According to r²SCAN with HSE06's shift, a-Hf₂₄.₇Ti₈.₇O₆₆.₇ (remark: a learned potential made the glass) has a calculated Tauc gap of 4.228 eV and a refractive index at 633 nm of 2.184.

According to r²SCAN with HSE06's shift, a-Nb₁₆.₄Ti₉Ta₄.₅O₇₀.₁ (remark: a learned potential made the glass) has a calculated Tauc gap of 4.067 eV and a refractive index at 633 nm of 2.247.

According to r²SCAN with HSE06's shift, amorphous Si95Zn5 oxide (remark: a learned potential made the glass) has a calculated Tauc gap of 6.971 eV and a refractive index at 633 nm of 1.482.

According to r²SCAN with HSE06's shift, a-Sn₂₄.₈Zn₁₂.₈O₆₂.₄ (remark: a learned potential made the glass) has a calculated Tauc gap of 2.180 eV and a refractive index at 633 nm of 2.076.

According to r²SCAN with HSE06's shift, a-La₂₁.₈Al₁₁.₇Hf₅.₄O₆₁.₁ (remark: a learned potential made the glass) has a calculated Tauc gap of 5.483 eV and a refractive index at 633 nm of 1.966.

According to r²SCAN with HSE06's shift, amorphous Si20S80 (remark: a learned potential made the glass; this method failed a lab check: Tauc gap, between like materials) has a calculated Tauc gap of 2.638 eV.

According to r²SCAN with HSE06's shift, a-Al₂₂.₁Si₁₁.₅Ba₂.₃Y₂.₃O₆₁.₈ (remark: a learned potential made the glass) has a calculated Tauc gap of 6.171 eV and a refractive index at 633 nm of 1.625.

According to r²SCAN with HSE06's shift, a-Hf₁₄.₃Si₁₂.₁Y₁₁.₃O₄₇.₃N₁₄.₉ (remark: a learned potential made the glass) has a calculated Tauc gap of 4.317 eV and a refractive index at 633 nm of 2.032.

At the r²SCAN with HSE06's shift level, a-Al₃₈.₇Si₂O₅₃.₃N₅.₉ (remark: a learned potential made the glass) shows a calculated Tauc gap of 5.199 eV and a refractive index at 633 nm of 1.715.

At the r²SCAN with HSE06's shift level, amorphous Ge32Se68 (remark: a learned potential made the glass; this method failed a lab check: Tauc gap, between like materials) shows a calculated Tauc gap of 1.360 eV.

According to r²SCAN with HSE06's shift, a-Si₂₃.₁Al₉P₂.₄O₆₅.₆ (remark: a learned potential made the glass) has a calculated Tauc gap of 6.915 eV and a refractive index at 633 nm of 1.470.

At the r²SCAN with HSE06's shift level, a-Hf₁₈.₃Zr₁₅O₆₆.₇ (remark: a learned potential made the glass) shows a calculated Tauc gap of 5.240 eV and a refractive index at 633 nm of 2.126.

At the r²SCAN with HSE06's shift level, amorphous Ge19Se47S22Te12 (remark: a learned potential made the glass; this method failed a lab check: Tauc gap, between like materials) shows a calculated Tauc gap of 1.547 eV.

At the r²SCAN with HSE06's shift level, amorphous Si54Al23Zr23 oxynitride with 9% N (remark: a learned potential made the glass) shows a calculated Tauc gap of 4.964 eV and a refractive index at 633 nm of 1.731.

According to r²SCAN with HSE06's shift, a-Hf₂₂.₇Al₆.₅Ti₅.₂O₆₅.₆ (remark: a learned potential made the glass) has a calculated Tauc gap of 4.345 eV and a refractive index at 633 nm of 2.078.

According to r²SCAN with HSE06's shift, a-Bi₁₉.₄Ti₁₁Si₆.₂O₆₃.₄ (remark: a learned potential made the glass) has a calculated Tauc gap of 3.762 eV and a refractive index at 633 nm of 2.252.

According to r²SCAN with HSE06's shift, amorphous Hf53Zr27Ti15Al5 oxide (remark: a learned potential made the glass) has a calculated Tauc gap of 4.507 eV and a refractive index at 633 nm of 2.155.

At the r²SCAN with HSE06's shift level, amorphous Si49B36Ti15 oxide (remark: a learned potential made the glass) shows a calculated Tauc gap of 4.825 eV and a refractive index at 633 nm of 1.560.

At the r²SCAN with HSE06's shift level, a-Hf₂₀.₄Ti₉.₂La₄.₄O₆₅.₉ (remark: a learned potential made the glass) shows a calculated Tauc gap of 4.429 eV and a refractive index at 633 nm of 2.144.

According to r²SCAN with HSE06's shift, amorphous germanium-arsenic-tellurium-selenium (6 at.% Ge, 17 at.% As, 21 at.% Te and 56 at.% Se) (remark: a learned potential made the glass; this method failed a lab check: Tauc gap, between like materials) has a calculated Tauc gap of 1.219 eV.

At the r²SCAN with HSE06's shift level, amorphous Hf74Si18Al8 oxide (remark: a learned potential made the glass) shows a calculated Tauc gap of 5.853 eV and a refractive index at 633 nm of 1.930.

At the r²SCAN with HSE06's shift level, a-Si₂₉.₁Mg₆.₄O₆₄.₅ (remark: a learned potential made the glass) shows a calculated Tauc gap of 6.744 eV and a refractive index at 633 nm of 1.504.

According to r²SCAN with HSE06's shift, amorphous As20Sb11Te69 (remark: a learned potential made the glass; this method failed a lab check: Tauc gap, between like materials) has a calculated Tauc gap of 0.589 eV.

According to r²SCAN with HSE06's shift, amorphous germanium-arsenic-selenium (15 at.% Ge, 18 at.% As and 67 at.% Se) (remark: a learned potential made the glass; this method failed a lab check: Tauc gap, between like materials) has a calculated Tauc gap of 1.769 eV.